Calculated properties

RPBE on r2SCAN+rVV10 geometries gives a polar Pca2_1 Hf0.5Zr0.5O2(111) slab between the (0001) faces of two ruthenium electrodes shorted together (6 cation planes thick, ordered alloy, hcp Ru strained to fit the film, abrupt single-domain model, polarization counted from cubic fluorite, with 1/2 F added for each outermost cation at its top interface) (remark: not checked against measurements) a difference between the polarities in the two interfaces' mean electron barrier (polarized up minus down) of 0.09 eV and an energy difference between the polarities (polarized up minus down) of -0.03 J/m².